Nb4VCrC2N4 (space group Cm)
functional: DFT (PBEsol)
formation enthalpy: -0.82 eV per atom

Sr3CaSe8 (space group P2)
functional: DFT (PBEsol)
formation enthalpy: -1.33 eV per atom

NbTe3Se8 (space group C2/m)
functional: HSE06+D3(BJ)
formation enthalpy: -0.16 eV per atom

wurtzite CdO, starting from the wurtzite structure
functional: RPA@r²SCAN
formation enthalpy: -1.18 eV per atom
measured: CdO (Fm-3m): formation enthalpy = -259.4 kJ/mol (298 K)